Computed values

- RbAlSbH [P63mc]: revTPSS mean electron mass 0.35 m_e